Within mBJ, In₂SiO₅ (Pnma) is found to have a calculated band gap of 4.3 eV.